Simulation summary

(100)-oriented CuPdSc2 surface (No. 123), terminated by PdCu over 2 Sc and, on the other side, terminated by 2 Sc over PdCu; r²SCAN; mean specific surface energy: 1.68 J/m2; mean tensile surface stress τ (in-plane average): 0.7 N/m
(101)-oriented Al8Mn4Gd surface (No. 139), terminated by half a plane of Al over Al and Mn2Al2 and, on the other side, terminated by half a plane of Al over GdMn2Al2; r²SCAN; mean specific surface energy: 1.59 J/m2; mean tensile surface stress τ (in-plane average): 0.0 N/m
EuCuP (P63/mmc), (10-11) surface, ending in Eu over Cu and, on the other side, ending in Cu over P; r²SCAN; mean specific surface energy: 1.15 J/m2; mean tensile surface stress τ (in-plane average): 0.2 N/m
(001)-oriented AgRb2Cl3 surface (No. 62), terminated by Rb over Cl and, on the other side, terminated by Ag over Cl; r2SCAN+rVV10; mean specific surface energy: 0.27 J/m2; ESS − EV (filled surface states): 0.23 eV; mean tensile surface stress τ (in-plane average): 0.0 N/m
(101)-oriented ordered W0.5Mo2.5Al surface (No. 115), terminated by 2 Al over WMo and, on the other side, terminated by 2 Mo over 2 Mo and WMo; r²SCAN; mean specific surface energy: 3.06 J/m2; mean tensile surface stress τ (in-plane average): 3.7 N/m
(011)-oriented ordered Sb2Se1.5S1.5 surface (No. 26), terminated by S over S and, on the other side, terminated by S over Se; r2SCAN+rVV10; mean specific surface energy: 0.30 J/m2; mean tensile surface stress τ (in-plane average): 0.2 N/m
SrCu2GeSi (I4mm), (001) surface, ending in Sr over Si and, on the other side, ending in Ge over 2 Cu; r²SCAN; mean specific surface energy: 1.22 J/m2; mean tensile surface stress τ (in-plane average): 0.0 N/m
(10-10)-oriented InCuLu surface (No. 189), terminated by In over Cu and, on the other side, terminated by InCuLu over In; r²SCAN; mean specific surface energy: 1.46 J/m2; mean tensile surface stress τ (in-plane average): 1.0 N/m
(101)-oriented Co4Si surface (No. 87), terminated by Co over Co, Co and Si and, on the other side, terminated by Co over Si; r²SCAN; mean specific surface energy: 2.42 J/m2; mean tensile surface stress τ (in-plane average): 1.8 N/m
(100)-oriented Al8Fe4Ho surface (No. 139), terminated by HoAl4 over Al and, on the other side, terminated by Al over Al and 4 Fe; r²SCAN; mean specific surface energy: 1.66 J/m2; mean tensile surface stress τ (in-plane average): 1.3 N/m
(101)-oriented Ir3Co surface (No. 139), terminated by Ir over Ir and Ir and, on the other side, terminated by Co over Ir; r²SCAN; mean specific surface energy: 2.97 J/m2; mean tensile surface stress τ (in-plane average): 2.3 N/m
BaMg6Ag4 (P-6m2), (0001) surface, ending in BaMg3Ag over Mg3Ag3 and, on the other side, ending in Mg3Ag3 over BaMg3Ag; r²SCAN; mean specific surface energy: 0.76 J/m2; mean tensile surface stress τ (in-plane average): 0.4 N/m
(111)-oriented C15 Fe2Lu surface (No. 227), terminated by Fe over Lu and, on the other side, terminated by Lu over 3 Fe; r²SCAN; mean specific surface energy: 1.81 J/m2; mean tensile surface stress τ (in-plane average): 2.0 N/m
(110)-oriented Fe4LaSb12 surface (No. 204), terminated by half a plane of Sb over Fe2Sb2 and, on the other side, terminated by half a plane of Sb over Sb; r²SCAN; mean specific surface energy: 0.84 J/m2; mean tensile surface stress τ (in-plane average): 0.0 N/m
TaRu7 (P-6m2), (10-10) surface, ending in 2 Ru over TaRu and, on the other side, ending in 2 Ru over 2 Ru and TaRu; r²SCAN; mean specific surface energy: 2.81 J/m2; mean tensile surface stress τ (in-plane average): 3.4 N/m
(110)-oriented SnHfO4 surface (No. 65), terminated by O over Hf and, on the other side, terminated by O over Sn; r²SCAN; mean specific surface energy: 1.45 J/m2; unoccupied surface-state position below the conduction band edge: 0.16 eV; mean tensile surface stress τ (in-plane average): 1.2 N/m
(001)-oriented Pd2UGe2 surface (No. 139), terminated by U over Ge and, on the other side, terminated by Ge over 2 Pd; r²SCAN; mean specific surface energy: 1.38 J/m2; mean tensile surface stress τ (in-plane average): 0.0 N/m
MoGa4 (Im-3m), (100) surface, ending in 4 Ga over Mo and, on the other side, ending in Mo over 4 Ga; r²SCAN; mean specific surface energy: 1.63 J/m2; mean tensile surface stress τ (in-plane average): 1.4 N/m
Yb-123 (Cu3YbBa2O7), (011) face, terminated by O over O and YbCu and, on the other side, terminated by Ba over Cu; r²SCAN; mean specific surface energy: 1.24 J/m2; mean tensile surface stress τ (in-plane average): 2.3 N/m
(100)-oriented VSrOSe2 surface (No. 12), terminated by half a plane of Se over O and, on the other side, terminated by half a plane of Se over Se and 2 V; r²SCAN; mean specific surface energy: 0.97 J/m2; mean tensile surface stress τ (in-plane average): 0.4 N/m
(10-10)-oriented HgGeTe surface (No. 156), terminated by Hg over Ge and, on the other side, terminated by Te over Ge; r2SCAN+rVV10; mean specific surface energy: 0.46 J/m2; mean tensile surface stress τ (in-plane average): 0.5 N/m
(100)-oriented Mn12Tm surface (No. 119), terminated by Mn over Mn and 4 Mn and, on the other side, terminated by TmMn4 over Mn; r²SCAN; mean specific surface energy: 1.74 J/m2; mean tensile surface stress τ (in-plane average): 0.0 N/m
(011)-oriented Zr4CN surface (No. 74), terminated by 4 Zr over C2N and, on the other side, terminated by N over 4 Zr; r²SCAN; mean specific surface energy: 1.88 J/m2; mean tensile surface stress τ (in-plane average): 0.4 N/m
(10-11)-oriented ZrBi6O12 surface (No. 148), terminated by O over Bi and, on the other side, terminated by BiO over O; r²SCAN; mean specific surface energy: 0.34 J/m2; mean tensile surface stress τ (in-plane average): 0.3 N/m
Ta6SnSb (Pm-3), (100) surface, ending in Ta2Sb over Ta and, on the other side, ending in Ta over Ta2Sn; r²SCAN; mean specific surface energy: 2.36 J/m2; mean tensile surface stress τ (in-plane average): 2.4 N/m
Ce4Ni6Al23 (C2/m), (20-1) surface, ending in Al over Al and Al and, on the other side, ending in Al over CeNi, Al and Ce; r²SCAN; mean specific surface energy: 1.55 J/m2; mean tensile surface stress τ (in-plane average): 0.9 N/m
(100)-oriented PdGe2 surface (No. 225), terminated by 2 Ge over Pd and, on the other side, terminated by Pd over 2 Ge; r²SCAN; mean specific surface energy: 0.81 J/m2; mean tensile surface stress τ (in-plane average): 0.3 N/m
(014)-oriented PtSi3P2 surface (No. 1), terminated by PtSi3P2 over PtSi3P2; r²SCAN; mean specific surface energy: 1.58 J/m2; mean tensile surface stress τ (in-plane average): 0.3 N/m
(01-120)-oriented ordered CdTe0.8S0.2 surface (No. 160), terminated by Cd5Te4S over Cd5Te4S; r2SCAN+rVV10; mean specific surface energy: 0.36 J/m2; mean tensile surface stress τ (in-plane average): 0.3 N/m
HgCdSe2 (I-42d), (101) surface, ending in half a plane of Se over Hg, Se and Cd; r2SCAN+rVV10; mean specific surface energy: 0.45 J/m2; ESS − EV (filled surface states): 0.34 eV; mean tensile surface stress τ (in-plane average): 0.3 N/m
(110)-oriented Fe4TiSc surface (No. 216), terminated by 2 Fe over ScTiFe2 and, on the other side, terminated by ScTiFe2 over 2 Fe; r²SCAN; mean specific surface energy: 2.43 J/m2; mean tensile surface stress τ (in-plane average): 1.2 N/m
(110)-oriented β-Pd3Mg surface, terminated by MgPd over 2 Pd and, on the other side, terminated by 2 Pd over MgPd; r²SCAN; mean specific surface energy: 1.60 J/m2; mean tensile surface stress τ (in-plane average): 1.3 N/m